Computed values

Zn4CdSe4Te [#44], (100)-oriented surface, 8.2 Å thick film by LDA => ionization energy 5.5 eV
MoCs2OF5 [#107], (100)-oriented surface, 12.9 Å thick film by PBEsol => ionization energy 4.2 eV
Mo3W2S2Se8, 2D slab by PBEsol => ionization energy 5.4 eV
AlNaSe2 [#15], (010)-oriented surface, 4.4 Å thick film by HSEsol => ionization energy 6.5 eV
Cs2SrZn2S4 [C2/m], (010) surface, 6.1 Å film by HSE06 => ionization energy 4.1 eV
AlGaNAs [#31], (100)-oriented surface, 3.5 Å thick film by HSE06 => ionization energy 6.0 eV
Ca2BaP2 [#164], (10-11)-oriented surface, 7.2 Å thick film by HISS => ionization energy 3.9 eV
Mg3H4Si2O9 [P31m], sheet, 1 layer by r2SCAN+rVV10 (remark: doubtful) => ionization energy 4.7 eV
ZrHfS2Se2 [#8], 2D slab, 1L by sX-LDA (remark: doubtful) => ionization energy 6.5 eV
ordered Cd0.8Zn0.2Te [#8], (010)-oriented surface, 4.5 Å thick film by rev-vdW-DF2 => ionization energy 5.5 eV
NaZnAsO4 [I-4], (100) surface, 5.1 Å film by HSE06 => ionization energy 7.2 eV
MnCaCl4, Ga_Mn defect in a sheet, on 1 of 6 sublattice sites by r²SCAN => ionization energy 5.8 eV